Computed values

With HSE, we obtain for an oxygen divacancy in zinc(II) oxide (minimum-energy configuration at every charge state) (remark: the pair may not be bound; not checked against measurements) a hydrostatic strain-induced shift in formation energy for charge state q = 0 at ΔV/V = -1.5% of -218 meV, a hydrostatic strain-induced shift in formation energy for charge state q = 0 at ΔV/V = +1.5% of 184 meV, a formation enthalpy change of the defect in charge state 0 with -2% equibiaxial strain in the (001) plane of -386 meV, a change in defect formation energy at -1% strain under uniaxial stress along [100] for charge state 0, most favorable orientation of -50 meV and a change in defect formation energy at +1% strain under uniaxial stress along [100] for charge state 0, most favorable orientation of 44 meV. With LAK + Boltzmann transport with a constant mean free path, we obtain for L12 NbRh3 (r2SCAN-optimized geometry) (remark: the same calculation in r2SCAN missed its lab check) an apparent carrier concentration from the magnitude of the mean Hall coefficient at 295 K of 6.48 ×10²² cm⁻³ and a Hall mobility per nm of mean free path at 295 K of 1.01 cm²/(V s). Calculations on the gas-phase dissociation NiCl2(thf) → NiCl(thf) + Cl (thf: tetrahydrofuran) with B2GP-PLYP-D3(BJ)//ωB97X-D3(BJ) (remark: not checked against measurements) yield a ΔE_diss(0 K) of 2.84 eV. Calculations on Cu in place of one Si atom 4.5 Å below the Mo/Si-terminated tetragonal MoSi2(110) surface with BEEF-vdW on rescaled rev-vdW-DF2 geometries (remark: the same calculation in rev-vdW-DF2 missed its lab check on pure metals; run without spin, though it may be magnetic) yield an E_f(Cu_Si) with respect to solid Cu and Si of 1.76 eV. Calculations on wurtzite Al0.83Sc0.17N with In on 4.17% of the cation sites (stress-free, one quasi-random Al38Sc8In2N48 cell, single domain) with HSE (remark: not checked against measurements) yield an e33 piezoelectric coefficient of 1.87 C m⁻², an e31 piezoelectric coefficient of -0.67 C m⁻², an e15 piezoelectric coefficient of -0.31 C m⁻² and an effective e31 of a clamped film of -1.47 C m⁻². Calculations on the reaction Zr(NMe2)4 → C8H23N4Zr* + H* (by C-H scission; Zr(NMe2)4 = tetrakis(dimethylamido)zirconium) at a full inhibitor layer of acetic acid (bound by AcOH → C2H3O2* + ½ H2; 6.7 per nm²) on bare Cu(111) (1.48 nm² cell) with rev-vdW-DF2//r2SCAN+rVV10 (remark: not checked against measurements; an unconfirmed saddle; the inhibitors move aside, over an unknown barrier) yield a transition-state energy relative to the separated reactants of 0.87 eV, an activation energy Ea referenced to the adsorbed state of 1.35 eV and a ΔE‡ shift of the TS level by the inhibitor (inhibited − uninhibited, best site on each) of 1.55 eV. With a mean-field microkinetic model on optB88-vdW//rev-vdW-DF2 (worse than guessing on published processes), we obtain for thermal ALD of CuAl2 on Al-terminated θ-CuAl2(001) from Cu(hfac)(vtms), then Al(C2H5)3 (doses: 10 Pa for 2 s then 100 Pa for 10 s, with 5 s purges, hfac: hexafluoroacetylacetonate, vtms: vinyltrimethylsilane, SiC5H12) (remark: this model missed its lab check; the model has no sink for the precursor's carbon, so any that stays limits growth; saturation is unsure, as dense layers rebuild the surface; no growth of CuAl2, with solid C favoured; that may be false, as this functional puts deposition too far uphill; the co-reactant alone keeps depositing its own metal) a net Al deposition per ALD cycle at 300 °C of 0.00 atoms/nm² and a net Cu deposition per ALD cycle at 300 °C of 0.00 atoms/nm². Calculations on the aqueous reaction SiF2(NH2)(NHSiH3) + H3PO4 → SiH3(NH2) + SiF2(NH2)(OP(O)(OH)2) (undissociated molecules at 1 mol/L in pure water, no explicit solvent) with r2SCAN-D4/SMD//B3LYP-D4 (remark: checked against only a few measurements) yield a reaction free energy at 25 °C of -21.5 kJ mol⁻¹.